formula	symmetry	system	theory	remark	result	experimental value
MgZn2Hg3Se4Te2	Cm	-	DFT (r2SCAN)	-	crystal density 6.456 g/cm3; mean nearest-neighbor separation 2.564 Å; a 7.486 Å; length of lattice vector b 12.90 Å; unit-cell edge length c 7.072 Å; β (conventional cell) 90.13 °	-
cubic strontium fluoride	Fm-3m	started as fluorite	AFQMC	-	cohesive energy per atom 5.369 eV per atom	cohesive energy 5.28 eV per atom (heats of formation)
Cu2ZrSeS2	Cm	-	DFT (r2SCAN)	doubtful	harmonic mean of the directional hole effective masses 0.756 m_e	-
CuAgSe4O10	P-1	-	HISS	-	calculated bandgap 2.44 eV	-